Computed values

Calculations on the point defect Ni_Zn in CaZn [R-3m] (1 in 14) with r2SCAN+rVV10 (remark: doubtful: it includes the strain energy of another functional's geometry) yield a ΔE_sub of 0.32 eV.

Calculations on the point defect Tl_In in InSnBi [F-43m] (1 in 8) with hybrid DFT (HSE06) (remark: doubtful: it includes the strain energy of another functional's geometry) yield a ΔE_sub of -0.12 eV.

With hybrid DFT (HSE06), we obtain for the point defect Pd_Au in BaMg2Au [R3m] (1 in 8) a ΔE_sub of -0.21 eV.

With DFT (PBEsol), we obtain for the point defect Li_Sn in Sn2TiO4 [P42/mbc] (1 in 8) a ΔE_sub of -0.82 eV.

Calculations on the point defect Si_C in Lu3TlC [Pm-3m] (1 in 8) with hybrid DFT (HSE06) yield a ΔE_sub of 2.31 eV.

Calculations on Sb substituting for Si in FeSi [Pm-3m] (1 in 16) with PET-MAD-S 1.6 (machine-learned potential) yield a ΔE_sub of 3.65 eV.

With DFT (PBEsol), we obtain for the point defect Ta_Zn in wurtzite ZnTe (1 in 18) a ΔE_sub of 3.66 eV.

Calculations on Te substituting for Se (site 2 of 3) in La3MnGaSe7 [P63] (1 in 28) with DFT-LDA (remark: not the ground state; doubtful: it includes the strain energy of another functional's geometry) yield a ΔE_sub of 0.76 eV.

With DFT (r2SCAN), we obtain for the point defect Hf_Sc (site 1 of 2) in CaSc4Se5 [C2/m] (1 in 12) a ΔE_sub of 1.85 eV.

With DFT (PBEsol), we obtain for the point defect Au_Ru in LaRu2Ga2 [I4/mmm] (1 in 10) a ΔE_sub of -1.12 eV.

With r2SCAN+D3(BJ)-ATM, we obtain for the point defect Ge_Cu (site 1 of 2) in luzonite (Cu3AsS4) (1 in 12) a ΔE_sub of 1.35 eV.

Calculations on the point defect Ni_Co in CoAl11 [P-3m1] (1 in 4) with DFT (r2SCAN) (remark: doubtful) yield a ΔE_sub of -0.39 eV.

Calculations on the point defect Nb_Hf (13-fold site) in Hf4RhZn [P4/mmm] (1 in 16) with DFT (PBEsol) yield a ΔE_sub of 0.60 eV.

With PET-OMat-S (machine-learned potential), we obtain for the point defect Cd_Zn in Mg2ZnSb2 [P3m1] (1 in 9) a ΔE_sub of -0.03 eV.

With BEEF-vdW, we obtain for W substituting for Hf in HfNb4MoN6 [R3] (1 in 4) (remark: doubtful: it includes the strain energy of another functional's geometry) a ΔE_sub of 3.59 eV.

With DFT (PBEsol), we obtain for the point defect Os_Ru in Ta2RuNiSn2 [I-42d] (1 in 4) (remark: doubtful: it relaxed to a cell whose proportions differ from the given one's by over 8%) a ΔE_sub of 0.25 eV.

With DFT (PBEsol), we obtain for Pb substituting for Al in WAlO4 [C2/m] (1 in 6) a ΔE_sub of 7.37 eV.

Calculations on the point defect Ni_Sb (next to 3 Se and 3 Te) in Sb2Se2Te [R3m] (1 in 14) with r2SCAN+rVV10 yield a ΔE_sub of 0.60 eV.

Calculations on the point defect As_S (next to 1 Cu and 3 Ti) in Cu2CoTi3S8 [R-3m] (1 in 16) with DFT (PBEsol) yield a ΔE_sub of 1.84 eV.

Calculations on the point defect Co_Cu in MgHfNiCu [F-43m] (1 in 8) with MACE-MPA-0 (machine-learned potential) yield a ΔE_sub of -0.25 eV.

Calculations on the point defect Al_Si (6-fold site) in Yb3Cu4Si4 [C2/m] (1 in 12) with hybrid DFT (HSE06) (remark: doubtful: it includes the strain energy of another functional's geometry) yield a ΔE_sub of 0.28 eV.

With DFT (PBEsol), we obtain for the point defect S_O (next to 2 H and 1 Se) in CaH4SeO6 [C2/c] (1 in 12) a ΔE_sub of 2.32 eV.

With r2SCAN+D4, we obtain for the point defect P_O (site 1 of 3) in Sr2ZnO3 [Pnma] (1 in 24) a ΔE_sub of 5.07 eV.

Calculations on the point defect P_Te (site 2 of 2) in ordered CdSe0.2Te0.8 [I-4m2] (1 in 12) with WC (remark: doubtful: it includes the strain energy of another functional's geometry) yield a ΔE_sub of 1.24 eV.